First-principles data

1. Sr5BiNi2O10 in I4/mmm: r2SCAN meta-GGA ΔHf -2.2 eV/atom